Q: What does HISS give for Mn_Hf in monoclinic HfO2 (total magnetization (μB): 3 for q = 0, 4 for q = -1)?
A: The mass-weighted displacement ΔQ between the charge states (0/-1) is 2.59 amu^½ Å and the largest displacement of an atom between the charge states (0/-1) is 0.25 Å.